Computed values

YUPt6 (space group P4/mmm)
functional: r2SCAN
mean Bader basin volume (Y): 12.4 Å³
mean Bader basin volume (U): 16.3 Å³
mean Bader basin volume (Pt): 18.5 Å³